{"formula": "Ta-for-N substitution at one site 4.3 Å below the TiN(100) surface", "case": "Ta moves off-site on relaxation", "xc": "BEEF-vdW on rescaled rev-vdW-DF2 geometries", "remark": "the same calculation in rev-vdW-DF2 missed its lab check on pure metals", "substitution energy (Ta taken from solid Ta, N returned to gaseous NH3 minus 3/2 H2) [eV]": 10.98}
{"formula": "Mo/Si-terminated tetragonal MoSi2(110) surface with one top-plane Si atom replaced by Ni", "xc": "rev-vdW-DF2", "remark": "this method missed its lab check on pure metals", "substitution energy (Ni taken from ferromagnetic solid Ni, Si returned to solid Si) [eV]": 0.18, "segregation energy (from the like site 4.5 Å deep, negative if this site is favored) [eV]": -1.55}
{"formula": "Ag_Si in Ti5Si3(0001) (top surface layer, Si/Ti-terminated)", "case": "Ag moves off-site on relaxation", "xc": "r2SCAN+rVV10 on rescaled rev-vdW-DF2 geometries", "remark": "the same calculation in rev-vdW-DF2 missed its lab check on pure metals; the slab may have a lower magnetic state", "substitution energy (Ag taken from solid Ag, Si returned to solid Si) [eV]": 2.09, "segregation energy (from the like site 5.1 Å deep, negative if this site is favored) [eV]": -0.88}
{"formula": "one Ir atom filling a single Al vacancy in the top atomic layer of the Al-terminated (100) facet of NiAl", "xc": "r2SCAN+rVV10 on rescaled rev-vdW-DF2 geometries", "remark": "the same calculation in rev-vdW-DF2 missed its lab check on pure metals; the clean slab may be magnetic", "substitution energy (Ir taken from solid Ir, Al returned to solid Al) [eV]": 0.12}
{"formula": "V atom occupying an W site in amorphous WSi2", "case": "site average", "xc": "r²SCAN", "remark": "not checked against measurements; a learned potential made the glass", "substitution energy (against bulk V and bulk W) [eV]": -0.77}
{"formula": "Sc on one Si site 5.4 Å below the Si-terminated C49-TiSi2(021) surface", "case": "b the longest axis and a the shortest", "xc": "rev-vdW-DF2", "remark": "this method missed its lab check on pure metals; the real surface would probably be partly covered by its own adatoms", "substitution energy (Sc taken from solid Sc, Si returned to solid Si) [eV]": 1.03}
{"formula": "Mn substituting for one Ru atom at a depth of 0.3 Å in Ru(10-11)", "xc": "rev-vdW-DF2", "remark": "this method missed its lab check on pure metals", "substitution energy (Mn taken from a free Mn atom, Ru returned to solid Ru) [eV]": -4.06, "segregation energy (from the like site 4.4 Å deep, negative if this site is favored) [eV]": -0.18}
{"formula": "Pd atom occupying an Ru site in amorphous Ru72B28", "case": "site average", "xc": "RPBE on r2SCAN geometries", "remark": "not checked against measurements; a learned potential made the glass", "substitution energy (against bulk Pd and bulk Ru) [eV]": 0.35}
{"formula": "Rh substituting for one Cu atom at a depth of 2.5 Å in Cu(110)", "xc": "BEEF-vdW on rescaled rev-vdW-DF2 geometries", "remark": "the same calculation in rev-vdW-DF2 missed its lab check on pure metals", "substitution energy (Rh taken from solid Rh, Cu returned to solid Cu) [eV]": 0.06, "segregation energy (from the like site 3.7 Å deep, negative if this site is favored) [eV]": 0.18}
{"formula": "Ga in place of one Si atom 5.0 Å below the Ni/Si-terminated NiSi(010) surface", "case": "axes b < a < c", "xc": "rev-vdW-DF2", "remark": "this method missed its lab check on pure metals", "substitution energy (Ga taken from gaseous GaH3 minus 3/2 H2, Si returned to solid Si) [eV]": -1.20}
{"formula": "N-terminated ε-TaN(10-11) with one Ta atom 3.3 Å below the surface replaced by Hf", "xc": "BEEF-vdW on rescaled rev-vdW-DF2 geometries", "remark": "the same calculation in rev-vdW-DF2 missed its lab check on pure metals", "substitution energy (Hf taken from solid Hf, Ta returned to solid Ta) [eV]": -0.64}
{"formula": "Ti_Si in TiSi(210) (Si/Ti termination, site depth 3.4 Å)", "case": "b < c < a setting", "xc": "r2SCAN+rVV10 on rescaled rev-vdW-DF2 geometries", "remark": "the same calculation in rev-vdW-DF2 missed its lab check on pure metals", "substitution energy (Ti taken from solid Ti, Si returned to solid Si) [eV]": 2.93, "segregation energy (from the like site 5.0 Å deep, negative if this site is favored) [eV]": 0.07}
{"formula": "Zr in place of one Ni atom in the top plane of the ferromagnetic Ni(100) surface", "xc": "r2SCAN+rVV10 on rescaled rev-vdW-DF2 geometries", "remark": "the same calculation in rev-vdW-DF2 missed its lab check on pure metals", "substitution energy (Zr taken from solid Zr, Ni returned to ferromagnetic solid Ni) [eV]": -1.83, "segregation energy (from the like site 5.2 Å deep, negative if this site is favored) [eV]": -1.32}
{"formula": "Au on Ru's site in amorphous Ru50Zr50", "case": "mean over sites", "xc": "PBEsol on r2SCAN geometries", "remark": "not checked against measurements; a learned potential made the glass", "substitution energy (against bulk Au and bulk Ru) [eV]": -0.49}
{"formula": "H substituting for one Al atom at a depth of 2.8 Å in Al-terminated RuAl(100)", "case": "H at the vacancy edge, cost of creating the vacancy included", "xc": "r2SCAN+rVV10 on rescaled rev-vdW-DF2 geometries", "remark": "the same calculation in rev-vdW-DF2 missed its lab check on pure metals", "substitution energy (H taken from gaseous ½ H2, Al returned to solid Al) [eV]": 4.06, "segregation energy (from the like site 5.8 Å deep, negative if this site is favored) [eV]": -0.19}
{"formula": "Zn substituting for one Sc atom at a depth of 4.8 Å in Sc-terminated ScSi(010)", "case": "in the c < a < b setting", "xc": "RPBE on rescaled rev-vdW-DF2 geometries", "remark": "the same calculation in rev-vdW-DF2 missed its lab check on pure metals", "substitution energy (Zn taken from solid Zn, Sc returned to solid Sc) [eV]": 2.54}